Formula, Symmetry, System, Functional, Remark, Result
YPt2In, Fm-3m, in the unit cell of ScPt2In, HSE06, -, density of states within about 0.2 eV of the Fermi level 0.334 states/eV per atom; mean Fermi velocity 9.795 10⁵ m/s
MgAgAsO4, Cmcm, -, PBEsol, -, computed smallest direct gap 1.804 eV
La3LuCo4Si4, I4mm, -, PET-OMat-S (machine-learned potential), -, volume 20.2 Å³ per atom
HfZrSe3Te, P3m1, +1% biaxial strain in the (0001) plane, rVV10, -, lowest optical phonon at the zone centre (negative if imaginary) 22.84 cm⁻¹
In3AlSb4, I-42m, -, PBEsol, -, shear modulus (Hill average) 22.40 GPa; Young's modulus (Hill average) 57.63 GPa; elastic constant C11 65.16 GPa; elastic constant C12 34.86 GPa; elastic constant C13 34.90 GPa; elastic constant C33 65.09 GPa
CuGaBr4, I-4, -, PBEsol, -, shear modulus (Hill average) 6.62 GPa; Young's modulus (Hill average) 15.79 GPa; elastic constant C11 13.59 GPa; elastic constant C12 1.55 GPa; elastic constant C13 8.93 GPa
potassium cyanide, Pmmn, strained +6.75% in shear between [001] and [100], HSE06, -, computed smallest direct gap 7.004 eV
BaAu2SiSe2Te2, C2, on the lattice of BaAg2SiSe2Te2, HSE06, -, mean distance to the nearest neighbour 2.567 Å; mean distance from the Au site to its 5 nearest neighbours 2.891 Å
HfZrSe2Te2, C2/m, ε_biax = -2.4% in the (100) plane, HSE06+D3(BJ), -, volume 25.2 Å³ per atom
LaScSe2, R-3m, on the lattice of YScSe2, PBEsol, -, mean distance to the nearest neighbour 2.715 Å; mean distance from the La site to its 6 nearest neighbours 2.906 Å
PbSi3CGe3, Pmm2, ε_biax = +3.6% in the (100) plane, r2SCAN+SOC, -, density of states within about 0.2 eV of the Fermi level 0.026 states/eV per atom
Na2SiN2, C2/m, -, HSE06, -, computed band gap 1.12 eV
K2ThSnSeS3, Pm, -, r2SCAN, -, lowest optical phonon at the zone centre (negative if imaginary) -25.69 cm⁻¹; mean electronic relative permittivity 5.561; long-wavelength refractive index (mean over directions) 2.358
PbMg2CdTeSSe2, P1, -, r2SCAN+rVV10, -, mean electron mass 0.32 electron masses
Mg4Cu2SnGe, P-6m2, -, OFR2, -, energy of formation -0.01 eV per atom
CaZn2GaSi, I4mm, in the unit cell of SrZn2GaSi, HSE06, without LO-TO splitting, top optical phonon 327 cm⁻¹
K4SeSO6, P3m1, -, PBEsol, -, mean electronic relative permittivity 2.594; long-wavelength refractive index (mean over directions) 1.611; birefringence (extraordinary less ordinary index) -0.046
Mg7CdO8, Cmmm, -, PBEsol, -, volume 9.9 Å³ per atom
InGa2AsP2, I-4m2, -, PBEsol, -, elastic constant C13 53.87 GPa; elastic constant C33 112.7 GPa; elastic constant C44 53.47 GPa; Poisson's ratio (Hill average) 0.260; Vickers hardness (empirical estimate) 6.269 GPa; longitudinal speed of sound in a polycrystal 5.175 km/s
MgTiAuAg, F-43m, -, r2SCAN, -, lattice constant a 6.497 Å; density 9.129 g/cm³; mean distance to the nearest neighbour 2.813 Å
Ga7P5As2, R3m, -, PBEsol, -, volume 20.8 Å³ per atom
Hf3NbN3, R3m, -, r2SCAN+D3(BJ)-ATM, -, volume 12.9 Å³ per atom
CaPdGaGe, R3m, -, PET-MAD-S 1.6 (machine-learned potential), without LO-TO splitting, top optical phonon 230 cm⁻¹
MgAg2SiSe4, I-42m, -, LDA, doubtful, hole mass (harmonic mean over directions) 0.231 m_e
Zr3Se2S, R32, -, PBEsol, -, transverse speed of sound in a polycrystal 3.505 km/s; elastic Debye temperature 436.2 K
TiGeSi2O8, Immm, -1.6% biaxial strain in the (001) plane, MACE-MPA-0 (machine-learned potential), -, volume 8.8 Å³ per atom
HfTiCN, P2/m, -, PBEsol, -, mean distance from the Hf site to its 6 nearest neighbours 2.240 Å
MnCo4Cd2In, Pmmm, -, SevenNet-l3i5 (machine-learned potential), doubtful: it relaxed to a cell whose proportions differ from the given one's by over 8%, lowest optical phonon at the zone centre (negative if imaginary) -51.34 cm⁻¹
V2PdAsS4, P-3m1, -, PET-MAD-S 1.6 (machine-learned potential), -, volume 16.6 Å³ per atom
K4Na2PSb, P-6m2, -, HISS, -, mean electron mass 0.18 electron masses
CrWSi4, F222, -, LDA, -, density of states within about 0.4 eV of the Fermi level 0.319 states/eV per atom
BaSrMo2O8, Pm, -, LDA, doubtful: it includes the strain energy of another functional's geometry, energy of mixing from BaMoO4 and SrMoO4 in the P21/m structure 13.40 meV/atom